cubic Fe4MgAs12 (Im-3) by r²SCAN => max. NQR freq. (As) 60.8 MHz
RaBe2As2 (I4/mmm) by r²SCAN => max. NQR freq. (As) 7.16 MHz
trigonal NbLiCsCl6 (P-31c) by r²SCAN+rVV10 => max. NQR freq. (Cl) 8.08 MHz
cubic HfURb2O6 (Fm-3m) by r²SCAN => max. NQR freq. (O) 0.457 MHz